{"formula": "YCu4Al2", "sg": "I4/mmm", "xc": "DFT (r2SCAN)", "shear modulus of elasticity [GPa]": 59, "E-modulus [GPa]": 153}
{"formula": "CuGaSnS4", "sg": "Imma", "xc": "r2SCAN+rVV10", "shear modulus of elasticity [GPa]": 40, "E-modulus [GPa]": 103}
{"formula": "PbY2F8", "sg": "C2/m", "xc": "DFT (r2SCAN)", "shear modulus of elasticity [GPa]": 25, "E-modulus [GPa]": 69}
{"formula": "BaCaSi", "sg": "Pnma", "xc": "r2SCAN+rVV10", "shear modulus of elasticity [GPa]": 21, "E-modulus [GPa]": 52}
{"formula": "Ni2Zn3Si", "sg": "Fd-3m", "xc": "DFT (r2SCAN)", "shear modulus of elasticity [GPa]": 72, "E-modulus [GPa]": 186}
{"formula": "Li2BiSe3", "sg": "P-1", "xc": "DFT (r2SCAN)", "shear modulus of elasticity [GPa]": 9, "E-modulus [GPa]": 23}
{"formula": "YPd4Al8", "sg": "I4/mmm", "xc": "DFT (r2SCAN)", "shear modulus of elasticity [GPa]": 79, "E-modulus [GPa]": 198}
{"formula": "Ba6N3Br2F", "sg": "C2/m", "xc": "DFT (r2SCAN)", "shear modulus of elasticity [GPa]": 15, "E-modulus [GPa]": 40}
{"formula": "Pb2PtO4", "sg": "Pbam", "xc": "r2SCAN+rVV10", "shear modulus of elasticity [GPa]": 24, "E-modulus [GPa]": 62}
{"formula": "Mg2BiN", "sg": "R-3m", "xc": "r2SCAN+rVV10", "shear modulus of elasticity [GPa]": 40, "E-modulus [GPa]": 102}
{"formula": "NiZnAl4", "sg": "I4/mcm", "xc": "DFT (r2SCAN)", "shear modulus of elasticity [GPa]": 47, "E-modulus [GPa]": 123}
{"formula": "Ba3Al2Ge2", "sg": "Immm", "xc": "DFT (r2SCAN)", "shear modulus of elasticity [GPa]": 23, "E-modulus [GPa]": 56}